Computed values

Q: What does PET-MAD-S 1.6 (machine-learned potential) give for monoclinic PtPd6Ag2 (C2/m)?
A: The bulk modulus is 155 GPa.

Q: What does vdW-DF2 give for the (11-20) surface of PtPd2Au (C2/m) (6.9 Å film)?
A: The mean density of states in a window of roughly ±0.2 eV centred on EF is 1.481 states/eV per atom.